DFT results

Within r²SCAN, Mg6Ge2Si (Immm) is found to have a mean on-site force constant Φ_ii of Mg of 74 N/m, a mean on-site force constant Φ_ii of Ge of 111 N/m and a mean on-site force constant Φ_ii of Si of 114 N/m.
AgCuS (Pnma) was studied in r²SCAN, where its mean on-site force constant Φ_ii of Ag equals 55 N/m, its mean on-site force constant Φ_ii of Cu equals 71 N/m and its mean on-site force constant Φ_ii of S equals 138 N/m.
high-pressure monoclinic NbS3 was studied in r2SCAN+rVV10, where its mean on-site force constant Φ_ii of Nb equals 294 N/m and its mean on-site force constant Φ_ii of S equals 164 N/m.
nickel rhodium fluoride (NiRhF6) (R-3, rhombohedral) was studied in r2SCAN+U, where its mean on-site force constant Φ_ii of Ni equals 216 N/m, its mean on-site force constant Φ_ii of Rh equals 729 N/m and its mean on-site force constant Φ_ii of F equals 149 N/m.
strontium cobalt iridium oxide (Sr3CoIrO6) (C2/c, monoclinic) was studied in r2SCAN+U, where its mean on-site force constant Φ_ii of Sr equals 123 N/m, its mean on-site force constant Φ_ii of Co equals 118 N/m, its mean on-site force constant Φ_ii of Ir equals 632 N/m and its mean on-site force constant Φ_ii of O equals 165 N/m.
Within r2SCAN+rVV10, zinc tin selenide (Zn2SnSe4) (I-42m, tetragonal) is found to have a mean on-site force constant Φ_ii of Zn of 99 N/m, a mean on-site force constant Φ_ii of Sn of 196 N/m and a mean on-site force constant Φ_ii of Se of 126 N/m.
Within r²SCAN, barium gold scandium oxide (Ba2AuScO4) (P4/mmm, tetragonal) is found to have a mean on-site force constant Φ_ii of Ba of 95 N/m, a mean on-site force constant Φ_ii of Au of 207 N/m, a mean on-site force constant Φ_ii of Sc of 259 N/m and a mean on-site force constant Φ_ii of O of 154 N/m.
Within r2SCAN+rVV10, P2 S6 Zn2 (R-3, rhombohedral) is found to have a mean on-site force constant Φ_ii of Zn of 53 N/m, a mean on-site force constant Φ_ii of P of 380 N/m and a mean on-site force constant Φ_ii of S of 155 N/m.